- MgInAlS4 [I-4]: HSE theoretical bandgap energy 3.63 eV
- NiAs-type MnSe: r²SCAN theoretical bandgap energy 1.14 eV [experiment: MnSe (NaCl type, Fm-3m): band gap = 2.5 eV]
- monoclinic SrBiO3: HSE theoretical bandgap energy 1.39 eV
- KRhCd3 [Imma]: r²SCAN theoretical bandgap energy 0.00 eV